Simulation summary

- orthorhombic FeCo(010) surface in No. 65, t<sub>film</sub> = 16.0 Å: optB86b-vdW work function 5.11 eV
- delafossite AgInO2 in R-3m, (11-20) surface, 8.2 Å film: optB88-vdW (remark: doubtful: it includes the strain energy of another functional's geometry) surface energy 1.14 J/m²
- monoclinic SnGeS<sub>2</sub>Se<sub>2</sub> in No. 6: PBE+D3(BJ) energy of formation -0.32 eV per atom
- monoclinic Cd<sub>2</sub>HgZnTe<sub>4</sub> in No. 5: Stillinger-Weber (force field) volume 32.4 Å³ per atom
- orthorhombic MoTi(010) surface in No. 67, t<sub>film</sub> = 9.1 Å: PBE density of states within about 0.2 eV of the Fermi level 1.418 states/eV per atom
- orthorhombic PdTiSi<sub>2</sub>(110) surface in No. 26, t<sub>film</sub> = 8.8 Å: PBEsol mean distance to the nearest neighbour 2.454 Å, distance between the film's outermost nuclei 6.985 Å, shortest distance between two atoms 2.375 Å
- YLuO3 in P3m1, (11-20) surface, 7.2 Å film: SevenNet-0 (machine-learned potential) surface energy 1.37 J/m²
- Ni: PBEsol net moment 0.60 μB per atom [experiment: saturation moment per atom = 0.6 μB (fcc)]
- MgZnO2 in Pmm2: PBEsol lattice constant a 3.005 Å, lattice constant b 4.240 Å, lattice constant c 8.992 Å
- hexagonal Pb<sub>2</sub>W(0001) surface in No. 180, t<sub>film</sub> = 10.1 Å: PBEsol density of states within about 0.2 eV of the Fermi level 0.952 states/eV per atom
- tetragonal Ga<sub>6</sub>ZnSiN<sub>8</sub> in No. 111, neutral nitrogen monovacancy (VN) (next to 3 Ga and 1 Si), supercell size: 32 atoms: PBEsol (remark: doubtful) net spin moment of the cell 0.160 μB, largest spin moment on one atom 0.006 μB
- PdPt, (101)-oriented film, thickness ≈ 14 Å, indexed as {111} in the underlying cubic cell, Co substituted for the outermost Pt: PBEsol mean distance to the nearest neighbour 2.641 Å, height between the outermost atoms 11.19 Å, distance from a replaced site to the nearest atom of the rest of the film 2.542 Å
- rhombohedral SnSiGe<sub>2</sub> in No. 160, neutral tin monovacancy (VSn), supercell size: 28 atoms: PBEsol mean outward shift of the defect site's first shell of neighbours -0.541 Å, largest shift of a host atom 0.691 Å
- WAl5 in P6322: r2SCAN lattice constant a 4.865 Å, lattice constant c 8.824 Å
- Fe4Co, (100) film, about 11 Å thick ({211} on the underlying cubic axes), with Mn for the outermost Fe: PBE net moment 2.48 μB per atom
- anatase-type ZrO2 in I41/amd, (001) surface, 10.8 Å film: HSE06@PBE ionization potential 7.15 eV
- monoclinic MoTa<sub>3</sub>S<sub>8</sub> in No. 8: PBE+D3(BJ) mean distance from Ta to its 6 nearest neighbours 2.457 Å
- monoclinic Ge<sub>2</sub>SSe in No. 11, two-dimensional crystal, layer number N = 1: LDA electron affinity 3.50 eV
- cubic SnCs<sub>4</sub>S<sub>4</sub> in No. 215: PET-OMAD-S (machine-learned potential) energy of formation -1.03 eV per atom
- rhombohedral CdPb<sub>3</sub>Se<sub>2</sub>Te<sub>2</sub> in No. 160: PET-OMat-S (machine-learned potential) elastic constant C44 17.54 GPa
- triclinic Se<sub>2</sub>S<sub>7</sub> in No. 1, arsenic dopant on a selenium site (AsSe) (site 2 of 2), with 25% arsenic: LDA net spin moment of the cell 0.964 μB, largest spin moment on one atom 0.212 μB
- trigonal YLaO<sub>3</sub>(11-20) surface in No. 156, t<sub>film</sub> = 5.7 Å: PBE ionization potential 3.83 eV
- monoclinic Na<sub>4</sub>SiGeS<sub>5</sub>O in No. 8: PBE density 2.196 g/cm³, mean distance to the nearest neighbour 2.247 Å, lattice constant a 7.393 Å, lattice constant b 13.29 Å, lattice constant c 5.693 Å, β of the conventional cell 93.68 °
- Pb2Sn2S3Se3 in C2/m, sheet, 1 layer: LDA calculated band gap 0.00 eV